With PBEsol, we obtain for Ge substituting for Cr in NiCr2Te4 (I41/amd) (1 in 8) a density of electronic states g(E) within roughly 0.4 eV on either side of the Fermi level of 0.543 states/eV per atom, a near-EF spin polarization of 18.37 %, a total magnetic moment per cell of 16.33 μB and a maximum local spin moment of 2.801 μB. Calculations on Mg3CrN4 (Pmn21) with HSE06 (remark: doubtful: it includes the strain energy of another functional's geometry) yield a ΔEf of -0.61 eV per atom. Calculations on Mg5TiIr6(001) (Immm) (19.5 Å slab) with r²SCAN yield a γ_surf of 1.84 J/m². Calculations on Nb3VGa2C2 (P3m1) with MACE-MPA-0 (machine-learned potential) yield a ΔEf of -0.54 eV per atom.